DFT results

GLLB-SC gives ScCu2InO4 (scandium copper indium oxide) (space group No. 12) (ε_biax = -1% in the (001) plane) an electron effective mass m* of 0.52 m₀.

DFT-PBEsol predicts that RbInBr4 (rubidium indium bromide) (space group No. 14) has an electron effective mass m* of 0.48 m₀.

WC predicts that MgInAlO4 (magnesium indium aluminum oxide) (space group No. 160) has an electron effective mass m* of 0.30 m₀.

DFT-PBEsol gives TiSi6C7 (space group No. 160) ([0001] axis strained uniaxially by -0.75%) an electron effective mass m* of 1.06 m₀.

r²SCAN+D3(BJ) gives K2Te (potassium telluride) (space group No. 225) (shear strain of +4.5% between the [001] and [110] directions) an electron effective mass m* of 0.31 m₀.

DFT-PBEsol predicts that ordered Mg0.2Cd0.8Se0.4Te0.6 (space group No. 119) ([110] axis strained uniaxially by -1.5%) has an electron effective mass m* of 0.07 m₀.

DFT-PBEsol predicts that Ba2SrHf3O9 (space group Cmmm) has an electron effective mass m* of 0.46 m₀.

RPBE predicts that SnSi2O6 (space group No. 5) has an electron effective mass m* of 0.70 m₀.

DFT-PBE gives ScInAlN3 (scandium indium aluminum nitride) (space group No. 156) an electron effective mass m* of 0.55 m₀.

DFT-PBEsol gives ordered Mg0.375Zn0.25Cd0.375Te (space group No. 6) an electron effective mass m* of 0.10 m₀.

r²SCAN+rVV10 predicts that W2MoTe6 (space group P3m1) (remark: doubtful) has an electron effective mass m* of 0.80 m₀.

DFT-PBE predicts that Li2BaMgP2O8 (space group No. 147) has an electron effective mass m* of 0.49 m₀.

PBE+D3(BJ) predicts that Bi5Sb3Se12 (space group No. 6) has an electron effective mass m* of 0.22 m₀.

GLLB-SC gives a nanosheet of SbNbC2 (+2.4% in-plane uniaxial strain perpendicular to the shortest lattice vector, other dimensions fixed) an electron effective mass m* of 0.28 m₀.

DFT (r2SCAN) gives PbH2GeO4 (space group No. 122) (P = 6 GPa) an electron effective mass m* of 2.02 m₀.

DFT-PBE predicts that BaCaTi2O6 (space group Amm2) has an electron effective mass m* of 0.80 m₀.

DFT-PBE predicts that Au2AsPO8 (space group No. 5) has an electron effective mass m* of 3.00 m₀.

DFT (LDA) gives ordered Hf0.5Zr0.5S0.75Se1.25 (space group No. 156) (ε_biax = +3% in the (0001) plane) (remark: doubtful: the gap is so narrow that the bands may be inverted) an electron effective mass m* of 0.54 m₀.

DFT-PBEsol predicts that ordered W0.25Mo0.75S1.75Se0.25 (space group No. 156) (ε_biax = -1% in the (0001) plane) has an electron effective mass m* of 0.60 m₀.

DFT (LDA) predicts that Sc2InN3 (scandium indium nitride) (space group No. 71) has an electron effective mass m* of 0.40 m₀.

DFT-PBE gives CdPbSSe (space group No. 156) an electron effective mass m* of 0.27 m₀.

r²SCAN+D3(BJ) gives ordered MoS0.5Se1.5 (space group No. 164) (ε_biax = +0.75% in the (0001) plane) (remark: doubtful) an electron effective mass m* of 0.68 m₀.

DFT-PBEsol predicts that ordered Ge0.5Si0.5O2 (space group No. 4) (ε_biax = +0.8% in the (001) plane) has an electron effective mass m* of 0.57 m₀.

DFT (LDA) predicts that GeBi3SbTe7 (space group P3m1) (-2.4% uniaxial strain along [11-20]) (remark: doubtful: the gap is so narrow that the bands may be inverted) has an electron effective mass m* of 0.09 m₀.